Calculated properties

compound	symmetry	system	theory	volume per atom [Å³/atom]
ordered TiS₁.₂₅Te₀.₇₅	P3m1	-	r2SCAN+D3(BJ)	22.3
Ta2NbAsP2	Amm2	-2% uniaxial strain along [001]	r2SCAN meta-GGA	16.2